Relaxed structures from a DFT study of interstitial Ga at the Lomer edge dislocation in Si (Fd-3m)

They can include metastable forms and reference structures, such as a clean host or a free molecule. Learned potentials proposed many of the starting structures, and made any amorphous part.

The defect in the dipole's cell (GaSi560, net moment 1 μB), relaxed in r2SCAN:
561
Lattice="19.118 -19.3038 -1.9265 19.1181 19.3038 1.9234 0 0 15.3992" pbc="T T T"
Si 19.215 -17.241 -0.002
Si 21.228 -15.861 -0.003
Si 17.417 -15.818 -0.003
Si 15.894 -11.679 -0.002
Si 19.632 -11.733 -0.003
Si 23.468 -11.732 -0.004
Si 12.125 -11.562 -0.002
Si 25.444 -10.369 -0.005
Si 10.194 -10.296 -0.002
Si 14.047 -10.296 -0.002
Si 17.782 -10.318 -0.003
Si 21.551 -10.342 -0.004
Si 8.273 -6.475 -0.002
Si 12.111 -6.474 -0.003
Si 15.817 -6.312 -0.003
Si 19.514 -6.197 -0.005
Si 23.371 -6.176 -0.01
Si 27.308 -6.061 -0.022
Si 31.262 -6.02 0.007
Si 10.191 -5.239 -0.002
Si 6.492 -5.024 -0.002
Si 13.891 -5.024 -0.003
Si 17.565 -4.815 -0.003
Si 21.373 -4.808 -0.005
Si 25.251 -4.748 -0.01
Si 33.345 -4.738 -0.006
Si 29.25 -4.61 -0.024
Si 9.004 -1.245 -0.003
Si 11.384 -1.244 -0.002
Si 5.422 -0.764 -0.002
Si 14.968 -0.762 -0.003
Si 1.562 -0.704 -0.004
Si 18.835 -0.707 -0.004
Si 22.7 -0.666 -0.007
Si 35.94 -0.657 -0.01
Si 26.632 -0.558 -0.004
Si 32.107 -0.468 -0.044
Si 18.875 -18.584 1.924
Si 17.594 -14.47 1.926
Si 21.401 -14.492 1.923
Si 19.542 -13.097 1.923
Si 23.399 -13.133 1.922
Si 15.829 -12.991 1.923
Si 10.193 -9.015 1.923
Si 14.046 -9.012 1.922
Si 17.778 -8.983 1.923
Si 21.545 -8.954 1.922
Si 25.439 -8.936 1.922
Si 29.305 -8.921 1.922
Si 8.262 -7.75 1.923
Si 12.123 -7.748 1.923
Si 15.888 -7.624 1.923
Si 19.62 -7.561 1.922
Si 23.459 -7.569 1.922
Si 27.361 -7.485 1.922
Si 10.192 -3.994 1.923
Si 6.591 -3.725 1.923
Si 13.795 -3.724 1.923
Si 17.36 -3.461 1.922
Si 21.152 -3.443 1.922
Si 25.011 -3.373 1.921
Si 33.597 -3.365 1.922
Si 28.988 -3.266 1.922
Si 8.508 -2.477 1.923
Si 11.878 -2.478 1.923
Si 5.002 -2.097 1.924
Si 15.383 -2.096 1.922
Si 19.159 -2.052 1.923
Si 22.969 -2.022 1.922
Si 26.884 -1.961 1.922
Si 35.644 -2.011 1.921
Si 31.924 -1.748 1.922
Ga 29.569 -0.725 1.921
Si 7.945 1.898 1.923
Si 12.447 1.898 1.923
Si 3.95 2.026 1.924
Si 16.446 2.025 1.923
Si 20.304 2.056 1.922
Si 24.102 2.097 1.923
Si 34.559 2.132 1.921
Si 27.648 2.444 1.921
Si 31.011 2.471 1.922
Si 10.196 3.115 1.923
Si 6.052 3.347 1.923
Si 14.341 3.346 1.923
Si 18.288 3.44 1.923
Si 22.116 3.461 1.923
Si 25.722 3.698 1.922
Si 32.932 3.725 1.921
Si 29.319 3.982 1.922
Si 8.257 7.488 1.923
Si 12.129 7.49 1.923
Si 16.036 7.574 1.923
Si 19.88 7.563 1.923
Si 23.616 7.617 1.922
Si 27.383 7.739 1.922
Si 10.192 8.933 1.923
Si 14.056 8.941 1.923
Si 17.956 8.958 1.923
Si 21.727 8.981 1.922
Si 25.46 9.004 1.922
Si 23.684 12.991 1.921
Si 16.118 13.137 1.922
Si 19.982 13.108 1.922
Si 18.123 14.501 1.923
Si 21.935 14.487 1.922
Si 21.228 -15.861 3.848
Si 15.893 -11.679 3.848
Si 19.631 -11.733 3.849
Si 23.468 -11.732 3.847
Si 12.125 -11.56 3.847
Si 25.445 -10.369 3.848
Si 10.193 -10.296 3.848
Si 14.047 -10.295 3.848
Si 17.782 -10.318 3.848
Si 21.551 -10.342 3.848
Si 8.273 -6.475 3.849
Si 12.11 -6.474 3.848
Si 15.817 -6.312 3.848
Si 19.514 -6.196 3.849
Si 31.262 -6.02 3.836
Si 10.191 -5.239 3.848
Si 6.492 -5.025 3.849
Si 13.891 -5.024 3.848
Si 17.564 -4.815 3.848
Si 21.373 -4.807 3.848
Si 33.345 -4.738 3.85
Si 9.004 -1.245 3.848
Si 11.384 -1.245 3.849
Si 5.422 -0.764 3.85
Si 14.968 -0.762 3.848
Si 18.835 -0.707 3.849
Si 26.632 -0.558 3.847
Si 7.553 0.548 3.849
Si 12.837 0.548 3.849
Si 3.619 0.673 3.85
Si 16.775 0.672 3.848
Si 20.644 0.714 3.849
Si 24.512 0.765 3.85
Si 10.195 4.577 3.848
Si 6.174 4.745 3.848
Si 14.217 4.745 3.848
Si 18.11 4.81 3.848
Si 21.928 4.816 3.848
Si 25.617 5.01 3.843
Si 33.021 5.024 3.848
Si 29.316 5.226 3.849
Si 8.234 6.04 3.848
Si 12.156 6.041 3.848
Si 16.108 6.172 3.848
Si 19.976 6.196 3.848
Si 23.687 6.301 3.844
Si 27.396 6.463 3.847
Si 31.233 6.467 3.847
Si 17.957 10.349 3.848
Si 21.726 10.317 3.847
Si 25.458 10.289 3.846
Si 14.056 10.377 3.848
Si 16.04 11.737 3.848
Si 19.882 11.741 3.847
Si 23.616 11.678 3.847
Si 12.126 11.826 3.848
Si 22.142 15.842 3.848
Si 18.346 15.87 3.847
Si 20.345 17.257 3.847
Si 19.215 -17.241 3.851
Si 17.424 -15.811 3.861
Si 23.371 -6.175 3.852
Si 27.308 -6.061 3.865
Si 25.251 -4.748 3.852
Si 29.25 -4.61 3.868
Si 1.562 -0.704 3.851
Si 22.7 -0.666 3.851
Si 35.94 -0.657 3.852
Si 32.107 -0.467 3.887
Si 34.183 0.834 3.878
Si 28.136 1.213 3.858
Si 30.527 1.243 3.86
Si 18.859 -18.589 5.772
Si 17.597 -14.466 5.783
Si 21.402 -14.491 5.774
Si 19.544 -13.094 5.777
Si 23.4 -13.133 5.773
Si 15.832 -12.986 5.776
Si 10.192 -9.015 5.773
Si 14.045 -9.011 5.773
Si 17.777 -8.983 5.773
Si 21.544 -8.954 5.774
Si 25.434 -8.945 5.78
Si 29.307 -8.919 5.771
Si 8.261 -7.75 5.773
Si 12.122 -7.748 5.773
Si 15.887 -7.624 5.773
Si 19.619 -7.562 5.773
Si 23.458 -7.573 5.776
Si 27.352 -7.498 5.783
Si 10.193 -3.993 5.773
Si 6.585 -3.724 5.774
Si 13.802 -3.722 5.773
Si 17.38 -3.459 5.772
Si 21.203 -3.436 5.773
Si 25.146 -3.343 5.772
Si 33.478 -3.337 5.77
Si 29.307 -3.101 5.757
Si 8.505 -2.478 5.773
Si 11.881 -2.478 5.774
Si 4.992 -2.097 5.774
Si 15.395 -2.096 5.773
Si 19.188 -2.051 5.773
Si 23.042 -2.02 5.774
Si 35.585 -2.014 5.772
Si 27.042 -1.897 5.773
Si 31.596 -1.879 5.756
Si 7.945 1.898 5.774
Si 12.447 1.898 5.774
Si 3.95 2.026 5.775
Si 16.445 2.025 5.773
Si 20.301 2.057 5.774
Si 24.098 2.099 5.774
Si 34.569 2.142 5.8
Si 27.619 2.461 5.779
Si 31.022 2.479 5.792
Si 10.195 3.115 5.774
Si 6.052 3.347 5.774
Si 14.34 3.347 5.774
Si 18.286 3.441 5.774
Si 22.113 3.461 5.774
Si 25.702 3.717 5.774
Si 32.938 3.732 5.779
Si 29.314 3.975 5.771
Si 8.257 7.488 5.774
Si 12.129 7.49 5.773
Si 16.036 7.575 5.773
Si 19.88 7.563 5.772
Si 23.617 7.616 5.769
Si 27.382 7.741 5.771
Si 10.192 8.933 5.773
Si 14.056 8.941 5.773
Si 17.956 8.958 5.773
Si 21.727 8.98 5.771
Si 25.458 9.005 5.771
Si 23.684 12.99 5.772
Si 16.117 13.138 5.774
Si 19.982 13.108 5.773
Si 18.122 14.501 5.772
Si 21.935 14.487 5.772
Si 19.206 -17.245 7.697
Si 21.222 -15.864 7.696
Si 17.4 -15.834 7.696
Si 15.895 -11.673 7.698
Si 19.636 -11.727 7.698
Si 23.467 -11.734 7.7
Si 12.122 -11.559 7.698
Si 25.444 -10.373 7.702
Si 10.192 -10.294 7.698
Si 14.046 -10.294 7.698
Si 17.784 -10.315 7.698
Si 21.554 -10.339 7.699
Si 8.273 -6.475 7.698
Si 12.112 -6.473 7.698
Si 15.821 -6.311 7.698
Si 19.524 -6.194 7.697
Si 23.39 -6.166 7.697
Si 27.346 -6.03 7.693
Si 31.275 -6.025 7.693
Si 10.192 -5.239 7.698
Si 6.491 -5.025 7.698
Si 13.894 -5.024 7.698
Si 17.572 -4.815 7.697
Si 21.387 -4.806 7.697
Si 25.281 -4.739 7.696
Si 33.342 -4.735 7.695
Si 29.313 -4.561 7.691
Si 9.003 -1.245 7.698
Si 11.384 -1.244 7.698
Si 5.416 -0.765 7.699
Si 14.972 -0.763 7.698
Si 1.548 -0.707 7.699
Si 18.842 -0.708 7.698
Si 22.715 -0.666 7.698
Si 35.914 -0.662 7.697
Si 26.66 -0.546 7.698
Si 31.974 -0.54 7.693
Si 7.55 0.547 7.698
Si 12.839 0.547 7.698
Si 3.611 0.671 7.699
Si 16.779 0.671 7.698
Si 20.651 0.712 7.698
Si 24.525 0.764 7.697
Si 34.112 0.776 7.696
Si 28.126 1.236 7.702
Si 30.508 1.241 7.703
Si 10.195 4.577 7.698
Si 6.175 4.745 7.699
Si 14.216 4.745 7.698
Si 18.108 4.811 7.698
Si 21.925 4.817 7.698
Si 25.608 5.019 7.697
Si 33.023 5.032 7.701
Si 29.313 5.231 7.692
Si 8.234 6.041 7.699
Si 12.155 6.042 7.698
Si 16.107 6.173 7.698
Si 19.974 6.197 7.698
Si 23.68 6.308 7.698
Si 27.393 6.466 7.696
Si 31.232 6.471 7.696
Si 17.958 10.348 7.698
Si 21.726 10.317 7.696
Si 25.458 10.289 7.697
Si 14.054 10.379 7.695
Si 16.041 11.736 7.699
Si 19.883 11.74 7.697
Si 23.616 11.677 7.697
Si 12.126 11.835 7.692
Si 22.125 15.843 7.698
Si 18.303 15.87 7.698
Si 20.319 17.254 7.697
Si 18.859 -18.589 9.622
Si 17.596 -14.467 9.611
Si 21.399 -14.495 9.62
Si 19.543 -13.096 9.616
Si 23.397 -13.138 9.62
Si 15.831 -12.988 9.619
Si 10.193 -9.015 9.623
Si 14.046 -9.01 9.623
Si 17.781 -8.981 9.623
Si 21.55 -8.95 9.622
Si 25.448 -8.93 9.621
Si 29.312 -8.918 9.621
Si 8.262 -7.749 9.624
Si 12.123 -7.748 9.623
Si 15.889 -7.623 9.623
Si 19.624 -7.56 9.622
Si 23.467 -7.566 9.622
Si 27.375 -7.474 9.621
Si 10.193 -3.993 9.623
Si 6.584 -3.723 9.623
Si 13.803 -3.722 9.623
Si 17.383 -3.459 9.622
Si 21.209 -3.435 9.622
Si 25.156 -3.342 9.621
Si 33.469 -3.339 9.621
Si 29.313 -3.105 9.621
Si 8.505 -2.478 9.623
Si 11.881 -2.478 9.623
Si 4.99 -2.098 9.623
Si 15.397 -2.097 9.622
Si 19.192 -2.052 9.622
Si 23.05 -2.02 9.622
Si 35.576 -2.017 9.621
Si 27.052 -1.896 9.621
Si 31.576 -1.89 9.621
Si 7.943 1.897 9.623
Si 12.447 1.898 9.623
Si 3.945 2.024 9.623
Si 16.447 2.024 9.622
Si 20.304 2.056 9.622
Si 24.102 2.098 9.622
Si 34.532 2.107 9.62
Si 27.627 2.473 9.621
Si 31.006 2.477 9.621
Si 10.195 3.115 9.623
Si 6.049 3.346 9.623
Si 14.341 3.346 9.623
Si 18.287 3.44 9.623
Si 22.115 3.46 9.622
Si 25.703 3.716 9.621
Si 32.928 3.724 9.621
Si 29.315 3.99 9.621
Si 8.259 7.489 9.624
Si 12.13 7.491 9.623
Si 16.035 7.576 9.622
Si 19.878 7.564 9.623
Si 23.612 7.621 9.622
Si 27.381 7.74 9.622
Si 10.194 8.935 9.623
Si 14.055 8.944 9.622
Si 17.956 8.958 9.623
Si 21.724 8.983 9.622
Si 25.458 9.005 9.622
Si 23.683 12.991 9.622
Si 16.115 13.14 9.622
Si 19.98 13.107 9.623
Si 18.118 14.499 9.622
Si 21.932 14.486 9.622
Si 19.214 -17.242 11.544
Si 21.227 -15.863 11.545
Si 17.423 -15.812 11.533
Si 15.893 -11.679 11.546
Si 19.63 -11.735 11.543
Si 23.466 -11.735 11.542
Si 12.125 -11.56 11.548
Si 25.443 -10.373 11.54
Si 10.193 -10.296 11.548
Si 14.047 -10.295 11.547
Si 17.781 -10.319 11.546
Si 21.55 -10.344 11.543
Si 8.273 -6.475 11.548
Si 12.112 -6.473 11.548
Si 15.821 -6.311 11.547
Si 19.524 -6.193 11.546
Si 23.39 -6.166 11.546
Si 27.346 -6.03 11.549
Si 31.275 -6.025 11.549
Si 10.192 -5.238 11.548
Si 6.491 -5.025 11.548
Si 13.894 -5.023 11.547
Si 17.572 -4.815 11.547
Si 21.388 -4.806 11.546
Si 25.281 -4.739 11.546
Si 33.342 -4.735 11.548
Si 9.003 -1.245 11.547
Si 11.384 -1.244 11.548
Si 5.416 -0.765 11.548
Si 14.972 -0.763 11.547
Si 1.548 -0.707 11.548
Si 18.842 -0.708 11.546
Si 22.715 -0.666 11.546
Si 35.914 -0.662 11.544
Si 26.66 -0.546 11.545
Si 31.974 -0.54 11.549
Si 7.55 0.547 11.548
Si 12.839 0.547 11.547
Si 3.611 0.671 11.548
Si 16.779 0.671 11.547
Si 20.651 0.712 11.546
Si 24.525 0.765 11.546
Si 34.112 0.776 11.544
Si 28.126 1.236 11.54
Si 30.508 1.241 11.54
Si 10.196 4.577 11.547
Si 6.175 4.744 11.547
Si 14.216 4.745 11.547
Si 18.108 4.812 11.547
Si 21.925 4.817 11.546
Si 25.607 5.019 11.545
Si 33.022 5.031 11.541
Si 8.235 6.04 11.547
Si 12.156 6.042 11.547
Si 16.107 6.173 11.547
Si 19.975 6.196 11.547
Si 23.68 6.307 11.546
Si 27.392 6.466 11.547
Si 31.231 6.47 11.546
Si 17.957 10.349 11.548
Si 21.726 10.317 11.548
Si 25.458 10.289 11.547
Si 14.057 10.378 11.548
Si 16.04 11.738 11.548
Si 19.882 11.74 11.548
Si 23.615 11.678 11.547
Si 12.13 11.831 11.548
Si 22.122 15.843 11.547
Si 18.298 15.87 11.547
Si 20.315 17.253 11.547
Si 29.313 -4.561 11.552
Si 29.313 5.231 11.551
Si 34.569 2.141 13.441
Si 18.875 -18.584 13.471
Si 17.594 -14.47 13.468
Si 21.402 -14.492 13.47
Si 19.542 -13.097 13.47
Si 23.4 -13.133 13.47
Si 15.829 -12.991 13.472
Si 10.193 -9.016 13.473
Si 14.045 -9.012 13.472
Si 17.777 -8.984 13.471
Si 21.543 -8.957 13.468
Si 25.434 -8.945 13.462
Si 29.307 -8.92 13.472
Si 8.262 -7.75 13.473
Si 12.123 -7.749 13.472
Si 15.887 -7.624 13.471
Si 19.619 -7.563 13.47
Si 23.457 -7.574 13.466
Si 27.352 -7.499 13.46
Si 10.193 -3.993 13.473
Si 6.585 -3.723 13.473
Si 13.802 -3.722 13.472
Si 17.38 -3.459 13.471
Si 21.203 -3.436 13.471
Si 25.146 -3.343 13.47
Si 33.478 -3.337 13.472
Si 29.307 -3.101 13.486
Si 8.505 -2.477 13.472
Si 11.881 -2.478 13.472
Si 4.992 -2.097 13.473
Si 15.395 -2.096 13.472
Si 19.188 -2.051 13.471
Si 23.042 -2.02 13.47
Si 35.584 -2.014 13.47
Si 27.042 -1.897 13.47
Si 31.596 -1.879 13.487
Si 7.945 1.898 13.472
Si 12.447 1.898 13.472
Si 3.95 2.025 13.471
Si 16.445 2.025 13.471
Si 20.301 2.057 13.47
Si 24.098 2.099 13.47
Si 27.619 2.461 13.463
Si 31.021 2.478 13.452
Si 10.196 3.115 13.472
Si 6.052 3.347 13.472
Si 14.341 3.347 13.472
Si 18.285 3.441 13.471
Si 22.113 3.461 13.471
Si 25.702 3.716 13.469
Si 32.938 3.731 13.463
Si 29.314 3.975 13.472
Si 8.258 7.488 13.472
Si 12.13 7.49 13.472
Si 16.035 7.576 13.473
Si 19.88 7.562 13.472
Si 23.617 7.615 13.474
Si 27.382 7.74 13.472
Si 10.194 8.934 13.473
Si 14.056 8.943 13.474
Si 17.957 8.957 13.472
Si 21.728 8.979 13.473
Si 25.459 9.004 13.472
Si 23.683 12.991 13.472
Si 16.115 13.14 13.473
Si 19.98 13.108 13.473
Si 18.118 14.499 13.473
Si 21.932 14.487 13.472
Si 7.553 0.548 15.397
Si 12.837 0.548 15.397
Si 3.619 0.673 15.397
Si 16.775 0.672 15.396
Si 20.644 0.714 15.394
Si 24.512 0.765 15.394
Si 34.183 0.834 15.363
Si 28.136 1.213 15.384
Si 30.526 1.242 15.383
Si 10.195 4.577 15.397
Si 6.175 4.745 15.397
Si 14.217 4.745 15.397
Si 18.11 4.81 15.397
Si 21.928 4.816 15.397
Si 25.616 5.01 15.4
Si 33.021 5.024 15.394
Si 29.316 5.226 15.394
Si 8.234 6.041 15.397
Si 12.156 6.042 15.397
Si 16.108 6.172 15.398
Si 19.976 6.196 15.397
Si 23.687 6.301 15.399
Si 27.396 6.463 15.396
Si 31.233 6.467 15.395
Si 17.958 10.348 15.397
Si 21.727 10.317 15.396
Si 25.458 10.289 15.397
Si 14.054 10.379 15.4
Si 16.041 11.736 15.397
Si 19.883 11.74 15.397
Si 23.616 11.677 15.396
Si 12.126 11.834 15.403
Si 22.124 15.844 15.397
Si 18.303 15.871 15.397
Si 20.319 17.254 15.396
